DFT results

PBE0-D3(BJ) run on gas-phase reaction [Cu(OMe)]2 → 2 Cu(OMe) (remark: not checked against measurements) finished: enthalpy of dissociation at 298 K = 195.3 kJ/mol, reaction entropy ΔSr (298 K, 1 bar) = 155 J/(mol K)
CCSD(T)//PBE0-D3(BJ) run on gas-phase reaction [BMe2(OEt)]2 → 2 BMe2(OEt) (remark: not checked against measurements) finished: enthalpy of dissociation at 298 K = 31.7 kJ/mol
CCSD(T)//PBE0-D3(BJ) run on the gas-phase reaction [CaMe2]2 → 2 CaMe2 (remark: not checked against measurements) finished: enthalpy of dissociation at 298 K = 224.9 kJ/mol
rev-vdW-DF2//PBE0-D3(BJ) run on gas-phase reaction Ru2O2F8 → 2 RuOF4 (remark: not checked against measurements) finished: ΔH_diss(298 K) = 10.9 kJ/mol
ωB97M-V//PBE0-D3(BJ) run on gas-phase reaction [Sr(NEt2)2]2 → 2 Sr(NEt2)2 (remark: not checked against measurements) finished: enthalpy of dissociation at 298 K = 240.3 kJ/mol, ΔG_rxn at 298 K and 1 bar = 164 kJ/mol, ΔG_rxn at 500 K and 1 bar = 113 kJ/mol, ΔG_rxn at 700 K and 1 bar = 64 kJ/mol
RPBE//PBE0-D3(BJ) run on gas-phase reaction Cu2Cl2 → 2 CuCl (remark: not checked against measurements) finished: ΔH_diss(298 K) = 161.5 kJ/mol
r2SCAN-D4//PBE0-D3(BJ) run on gas-phase reaction [GaH3]2 → 2 GaH3 (remark: not checked against measurements) finished: enthalpy of dissociation at 298 K = 118.5 kJ/mol
CCSD(T)//PBE0-D3(BJ) run on gas-phase reaction [Ga(vinyl)3]2 → 2 Ga(vinyl)3 (remark: not checked against measurements; the dimer is a loose pair) finished: enthalpy of dissociation at 298 K = 61.5 kJ/mol
ωB97M-V//PBE0-D3(BJ) run on the gas-phase reaction [In(tBu)3]2 → 2 In(tBu)3 (remark: the dimer is a loose pair) finished: enthalpy of dissociation at 298 K = 45.5 kJ/mol, ΔG_rxn at 298 K and 1 bar = -12 kJ/mol, ΔG_rxn at 500 K and 1 bar = -55 kJ/mol, ΔG_rxn at 700 K and 1 bar = -98 kJ/mol
r2SCAN-D4//PBE0-D3(BJ) run on gas-phase reaction [InH2(vinyl)]2 → 2 InH2(vinyl) (remark: not checked against measurements) finished: enthalpy of dissociation at 298 K = 93.3 kJ/mol
ωB97M(2)//PBE0-D3(BJ) run on gas-phase reaction Zr2F8 → 2 ZrF4 (remark: not checked against measurements) finished: ΔH_diss(298 K) = 97.4 kJ/mol
ωB97M(2)//PBE0-D3(BJ) run on gas-phase reaction Ta2I10 → 2 TaI5 (remark: not checked against measurements) finished: ΔH_diss(298 K) = 85.5 kJ/mol
PBE0-D3(BJ) run on the gas-phase reaction [Bi(OiPr)3]2 → 2 Bi(OiPr)3 (remark: not checked against measurements) finished: enthalpy of dissociation at 298 K = 82.4 kJ/mol, reaction entropy ΔSr (298 K, 1 bar) = 205 J/(mol K)
ωB97M(2)//PBE0-D3(BJ) run on gas-phase reaction [Mg(NH2)2]2 → 2 Mg(NH2)2 (remark: not checked against measurements) finished: enthalpy of dissociation at 298 K = 255.6 kJ/mol
PBE0-D3(BJ) run on the gas-phase reaction [InMe2Et]2 → 2 InMe2Et finished: enthalpy of dissociation at 298 K = 39.5 kJ/mol, reaction entropy ΔSr (298 K, 1 bar) = 231 J/(mol K)
PBE0-D3(BJ) run on gas-phase reaction [AlMe2(OiPr)]2 → 2 AlMe2(OiPr) (remark: not checked against measurements) finished: enthalpy of dissociation at 298 K = 252.7 kJ/mol, reaction entropy ΔSr (298 K, 1 bar) = 227 J/(mol K)